Simulation summary

Compound & Symmetry & Case & Functional & Remark & Result \\
\hline
OsSi & Pm$\bar{3}$m & freestanding 2.91 nm thick membrane with (110) surface orientation, made, at 300 K, for charge transport in the [1$\bar{1}$0] direction in a slab of 14 atomic planes & r²SCAN & not checked against measurements & Sharvin conductance per unit width 14.6 G₀/nm; Sharvin conductance per unit cross section G$_{Sh}$/A 0.389 ×10¹⁵ S/m²; area-normalized ballistic conductance relative to bulk 0.851; fraction of bulk conductivity at the same constant scattering time 0.566 \\
AlPt & P2$_{1}$3 & freestanding 0.73 nm thick membrane with (100) surface orientation, made, 6 at. layers, each face Al/Pt-term. and cut 0.92 Å above next Al/Pt layer, ordered H(ads) on top face, 4.2 at./nm², T = 300 K, I ∥ higher-conductance in-plane <100> & PBEsol + non-self-consistent spin-orbit coupling on rescaled r2SCAN geometries & not checked against measurements & Sharvin conductance per unit width 2.95 G₀/nm; Sharvin conductance per unit cross section G$_{Sh}$/A 0.313 ×10¹⁵ S/m²; area-normalized ballistic conductance relative to bulk 1.58; fraction of bulk conductivity at the same constant scattering time 1.51; ballistic conductance ratio G/G$_{clean}$ (same crystallographic direction) 0.700 \\
TaN & Fm$\bar{3}$m & freestanding 0.47 nm thick membrane with (110) surface orientation, made, at 300 K, for charge transport in the [1$\bar{1}$0] direction in a slab of 3 atomic planes & PBEsol + non-self-consistent spin-orbit coupling on rescaled r2SCAN geometries & not checked against measurements; functionals differ widely on its moments & Sharvin conductance per unit width 6.35 G₀/nm; Sharvin conductance per unit cross section G$_{Sh}$/A 1.06 ×10¹⁵ S/m²; area-normalized ballistic conductance relative to bulk 0.673; fraction of bulk conductivity at the same constant scattering time 0.402 \\
Al$_{3}$Os$_{2}$ & I4/mmm & freestanding 1.42 nm thick membrane with (001) surface orientation, made, [110] transport at 300 K, 10 atomic layers, two Al-terminated surfaces with an as-cut outer Al–Os interlayer distance of 1.26 Å & RPBE on rescaled r2SCAN geometries & not checked against measurements & Sharvin conductance per unit width 9.24 G₀/nm; Sharvin conductance per unit cross section G$_{Sh}$/A 0.500 ×10¹⁵ S/m²; area-normalized ballistic conductance relative to bulk 0.896; fraction of bulk conductivity at the same constant scattering time 1.10 \\
ZrSi2 & Cmcm & free-standing 0.55 nm thick (001) film, 3 atomic layers, 300 K, current along [1-10] & RPBE on rescaled r2SCAN geometries & not checked against measurements & Sharvin conductance per unit width 3.52 G₀/nm; Sharvin conductance per unit cross section G$_{Sh}$/A 0.493 ×10¹⁵ S/m²; area-normalized ballistic conductance relative to bulk 2.13; fraction of bulk conductivity at the same constant scattering time 2.56 \\
PdSi & Pnma & freestanding 1.12 nm thick membrane with (100) surface orientation, made, [010] transport at 300 K, 16 atomic layers, two Si-terminated surfaces with an as-cut outer Si–Pd interlayer distance of 0.97 Å & PBEsol on rescaled r2SCAN geometries & not checked against measurements & G$_{ball}$/W (ΔE$_{F}$ = -0.2 eV) 6.89 G₀/nm; G$_{ball}$/W (ΔE$_{F}$ = -0.1 eV) 6.51 G₀/nm; G$_{ball}$/W (ΔE$_{F}$ = +0.1 eV) 5.80 G₀/nm; G$_{ball}$/W (ΔE$_{F}$ = +0.2 eV) 5.35 G₀/nm \\
IrSi & Pnma & freestanding 1.26 nm thick membrane with (001) surface orientation, made, [100] transport at 300 K, 16 atomic layers, two Si-terminated surfaces with an as-cut outer Si–Ir interlayer distance of 0.89 Å & RPBE on rescaled r2SCAN geometries & not checked against measurements & G$_{ball}$/W (ΔE$_{F}$ = -0.2 eV) 3.87 G₀/nm; G$_{ball}$/W (ΔE$_{F}$ = -0.1 eV) 3.42 G₀/nm; G$_{ball}$/W (ΔE$_{F}$ = +0.1 eV) 3.46 G₀/nm; G$_{ball}$/W (ΔE$_{F}$ = +0.2 eV) 3.42 G₀/nm \\
ScAl$_{2}$ & Fd$\bar{3}$m & freestanding 1.69 nm thick membrane with (110) surface orientation, made, conduction along [001] at 300 K, 13 layers of atoms, each face ending in aluminum & PBEsol on rescaled r2SCAN geometries & not checked against measurements & Sharvin conductance per unit width 7.33 G₀/nm; Sharvin conductance per unit cross section G$_{Sh}$/A 0.337 ×10¹⁵ S/m²; area-normalized ballistic conductance relative to bulk 0.631; fraction of bulk conductivity at the same constant scattering time 0.401 \\
Ni & Fm$\bar{3}$m & freestanding 1 nm thick membrane with (111) surface orientation, made, at 300 K, for charge transport in the [10$\bar{1}$] direction in a slab of 5 atomic planes & RPBE on rescaled PBEsol geometries & not checked against measurements & G$_{ball}$/W (ΔE$_{F}$ = -0.2 eV) 19.6 G₀/nm; G$_{ball}$/W (ΔE$_{F}$ = -0.1 eV) 20.5 G₀/nm; G$_{ball}$/W (ΔE$_{F}$ = +0.1 eV) 21.7 G₀/nm; G$_{ball}$/W (ΔE$_{F}$ = +0.2 eV) 19.8 G₀/nm \\
Al$_{3}$Pd$_{2}$ & P$\bar{3}$m1 & freestanding 1.03 nm thick membrane with (0001) surface orientation, made, [1$\bar{1}$00] transport at 300 K, 10 atomic layers, two Al-terminated surfaces with an as-cut outer Al–Pd interlayer distance of 1.02 Å & PBEsol on rescaled r2SCAN geometries & not checked against measurements & Sharvin conductance per unit width 7.09 G₀/nm; Sharvin conductance per unit cross section G$_{Sh}$/A 0.533 ×10¹⁵ S/m²; area-normalized ballistic conductance relative to bulk 0.936; fraction of bulk conductivity at the same constant scattering time 0.985 \\
AlNb$_{3}$ & Pm$\bar{3}$n & freestanding 0.72 nm thick membrane with (100) surface orientation, made, 5-atomic-layer slab, Al/Nb termination on both surfaces, T = 300 K, transport along the higher-conductivity in-plane <100> direction & PBEsol on rescaled r2SCAN geometries & not checked against measurements; functionals differ widely on its moments & Sharvin conductance per unit width 5.79 G₀/nm; Sharvin conductance per unit cross section G$_{Sh}$/A 0.632 ×10¹⁵ S/m²; area-normalized ballistic conductance relative to bulk 0.654; fraction of bulk conductivity at the same constant scattering time 0.690 \\
CoSi & P2$_{1}$3 & freestanding 0.76 nm thick membrane with (111) surface orientation, made, asymmetric 12-layer slab, Co-terminated top cut 0.71 Å above the underlying Si layer, ordered F adlayer of 3 atoms nm⁻² on top, 300 K, transport direction [1$\bar{2}$1] & RPBE on rescaled r2SCAN geometries & not checked against measurements; functionals differ widely on its moments & G$_{ball}$/W (ΔE$_{F}$ = -0.2 eV) 1.56 G₀/nm; G$_{ball}$/W (ΔE$_{F}$ = -0.1 eV) 1.66 G₀/nm; G$_{ball}$/W (ΔE$_{F}$ = +0.1 eV) 3.56 G₀/nm; G$_{ball}$/W (ΔE$_{F}$ = +0.2 eV) 2.61 G₀/nm \\